Calculated properties

HfZr2S3Se3 (R3) by r2SCAN+D3(BJ) -> median photon energy hν for optical transitions 3.828 eV